## (0001) plane of graphite, one impact of a neutral 66 eV Ar atom, normally incident, aimed 0.70 Å from one top-layer C atom and 0.72 Å from another, substrate temperature 0 K, depths relative to the highest substrate atom, negative above it
r2SCAN molecular dynamics results
remark: one trajectory, not a mean
instantaneous projectile kinetic energy (t = 0.7 fs): 66.02 eV
instantaneous projectile kinetic energy (t = 4.4 fs): 65.67 eV
instantaneous projectile kinetic energy (t = 8 fs): 62.85 eV
instantaneous projectile kinetic energy (t = 11.9 fs): 51.09 eV
instantaneous projectile kinetic energy (t = 15.5 fs): 31.87 eV
instantaneous projectile kinetic energy (t = 16.5 fs): 26.28 eV